Cs2GeCl3I3 (space group R3m) by PBEsol -> formation energy -1.24 eV per atom
ZnHgAsI (space group P3m1) by r²SCAN+D3(BJ) (remark: doubtful: it includes the strain energy of another functional's geometry) -> formation energy -0.32 eV per atom